When GaNaSi2O6 in C2/c, no. 15 is calculated with r²SCAN, the static permittivity is 7.5. When Mg10Si3O14F4 in Pnnm, no. 58 is calculated with r²SCAN, the static permittivity is 7.9. We ran r²SCAN on Mg5B3O9F in Pnma, no. 62 and found that its static permittivity is 6.9. We ran r²SCAN on half-Heusler IrTiAs and found that its static permittivity is 24.2. When TaSr3As3O in Pnma, no. 62 is calculated with r2SCAN and r2SCAN+rVV10, the static permittivity is 11.8. When half-Heusler NiScSb is calculated with r²SCAN, the static permittivity is 20.7. When RbO3 in P21/c is calculated with r2SCAN and HSE06, the static permittivity is 5.3. When V2AuO6 in P-1, no. 2 is calculated with r2SCAN+U and HSE06, the static permittivity is 12.2. We ran r2SCAN and r2SCAN+rVV10 on HfP2O6F2 in P-3m1, no. 164 and found that its static permittivity is 6.7. We ran r2SCAN+rVV10 and HSE06 on CH5MnO4P in Pnma, no. 62 and found that its static permittivity is 5.1. When C6H4Cl2N2NiO in P2/c is calculated with r2SCAN+rVV10 and HSE06, the static permittivity is 4.1. When IrCuCa3O6 in C2/c, no. 15 is calculated with r2SCAN and HSE06, the static permittivity is 14.1.